First-principles data

formula	space group	theory	remark	abs((N_↑ − N_↓)/(N_↑ + N_↓)) at E_F [%]	ferromagnetic stabilization energy relative to the lowest competing magnetic order [meV per magnetic atom]
Ba7Ru8O32	P1	r²SCAN	the magnetic order is undecided	86	0.0